According to RPBE, β1-ZnNi(1 1 0) surface (7.5 Å film) (remark: doubtful: it includes the strain energy of another functional's geometry) has a surface energy γ of 1.34 J/m2. At the r²SCAN level, rhombohedral ordered InP0.5As0.5(11-20) surface (R3m) (8.6 Å film) (remark: doubtful: it includes the strain energy of another functional's geometry) shows a surface energy γ of 0.62 J/m2. At the MACE-MPA-0 (machine-learned potential) level, the (10-11) facet of trigonal platinum diarsenide (PtAs2) (P-3m1) (13.1 Å film) shows a surface energy γ of 0.38 J/m2. According to PBE, cubic ZnMn(1 1 0) surface (Pm-3m) (12.7 Å film) (remark: not the ground state) has a surface energy γ of 1.55 J/m2. According to WC, the (101) surface of Cu2TlS2 (I4/mmm) (10.7 Å film) (remark: doubtful: it includes the strain energy of another functional's geometry) has a surface energy γ of 0.45 J/m2. At the PBEsol level, trigonal Nb2TaHfN4(11-20) surface (P3m1) (6.0 Å film) (remark: doubtful: it includes the strain energy of another functional's geometry) shows a surface energy γ of 2.90 J/m2. According to PET-OMat-S (machine-learned potential), wurtzite indium nitride(11-20) surface (P63mc) (7.1 Å film) has a surface energy γ of 1.26 J/m2. According to CHGNet 0.3.0+D3(BJ) (machine-learned potential), orthorhombic Ba5P4(0 0 1) surface (Pnma) (8.4 Å film) (remark: doubtful) has a surface energy γ of 0.27 J/m2. At the PBEsol level, the (0 0 1) facet of tetragonal lithium aluminate (LiAlO2) (P41212) (9.4 Å film) shows a surface energy γ of 1.69 J/m2. At the PBEsol level, tetragonal MoGeSi(1 0 0) surface (I4mm) (4.9 Å film) (remark: doubtful: it includes the strain energy of another functional's geometry) shows a surface energy γ of 2.37 J/m2. At the SevenNet-0+D3(BJ) (machine-learned potential) level, the (11-20) facet of trigonal magnesium silicon nitride (MgSiN2) (P3m1) (4.7 Å film) shows a surface energy γ of 1.60 J/m2. According to WC, the (100) surface of Nb2AsP (Imm2) (6.8 Å film) (remark: doubtful: it includes the strain energy of another functional's geometry) has a surface energy γ of 2.59 J/m2. At the PBE level, orthorhombic ordered Mg0.25Zn0.75O(0 1 0) surface (Amm2) (4.0 Å film) shows a surface energy γ of 2.59 J/m2. At the PBE+D3(BJ) level, the (100) surface of rutile GeO2 (P42/mnm) (11.2 Å film) (remark: doubtful: it includes the strain energy of another functional's geometry) shows a surface energy γ of 1.15 J/m2. At the EAM (force field) level, the (0001) surface of TiW2 (P-3m1) (16.5 Å film) shows a surface energy γ of 2.79 J/m2. According to PBE+D3(BJ), the (111) surface of L12 AuCu3 (Pm-3m) (10.9 Å film) (remark: doubtful: it includes the strain energy of another functional's geometry) has a surface energy γ of 1.89 J/m2. At the Stillinger-Weber (force field) level, monoclinic ordered CdS0.6Se0.4(0 1 0) surface (Cm) (8.5 Å film) shows a surface energy γ of 0.85 J/m2. At the r²SCAN level, the (11-20) surface of InGa3AlP5 (R3m) (7.8 Å film) shows a surface energy γ of 0.83 J/m2. At the SevenNet-0 (machine-learned potential) level, α-VSr2O4(0 0 1) surface (18.8 Å film) shows a surface energy γ of 0.60 J/m2. According to MS2, the (110) surface of zinc-blende GaP (F-43m) (5.8 Å film) (remark: doubtful: it includes the strain energy of another functional's geometry) has a surface energy γ of 0.94 J/m2. When the (110) surface of GaP (F-43m) is measured, the surface energy is 1.9 J/m² (zinc-blende, (110) face). According to PBEsol, the (010) surface of M'-LuTaO4 (P2/c) (5.4 Å film) has a surface energy γ of 0.67 J/m2. At the LDA level, the (010) surface of NbVO5 (Cm) (7.5 Å film) (remark: doubtful: it includes the strain energy of another functional's geometry) shows a surface energy γ of 0.61 J/m2. According to PBE, hexagonal MoHfN2(11-20) surface (P-6m2) (5.9 Å film) (remark: doubtful: it includes the strain energy of another functional's geometry) has a surface energy γ of 2.23 J/m2. According to LDA, the (111) surface of fluorite-type CoSi2 (Fm-3m) (6.2 Å film) (remark: doubtful: it includes the strain energy of another functional's geometry) has a surface energy γ of 1.71 J/m2. According to r²SCAN, the (100) surface of W2MoGe2Si4 (Fmm2) (9.2 Å film) has a surface energy γ of 2.18 J/m2. According to PET-MAD-S 1.6 (machine-learned potential), tetragonal NbSiAs(1 0 0) surface (P4/nmm) (5.3 Å film) has a surface energy γ of 2.10 J/m2. According to MACE-MPA-0 (machine-learned potential), anti-ThCr2Si2-type BiGd2O2(1 0 1) surface (3.7 Å film) has a surface energy γ of 0.83 J/m2. According to PBEsol, hexagonal CoRh(11-20) surface (P-6m2) (7.9 Å film) has a surface energy γ of 2.76 J/m2. At the MACE-MPA-0 (machine-learned potential) level, trigonal In2TlP3(11-20) surface (P3m1) (4.2 Å film) shows a surface energy γ of 0.42 J/m2. According to LDA, cinnabar-type mercury selenide(10-10) surface (13.5 Å film) (remark: doubtful: it includes the strain energy of another functional's geometry) has a surface energy γ of 0.38 J/m2. At the PBEsol level, the (10-10) facet of palladosilicide (palladium silicide) (16.7 Å film) (remark: doubtful: it includes the strain energy of another functional's geometry) shows a surface energy γ of 1.87 J/m2. According to PBEsol, the (1 0 0) facet of tetragonal zinc oxide (ZnO) (P42/mnm) (5.5 Å film) has a surface energy γ of 0.62 J/m2.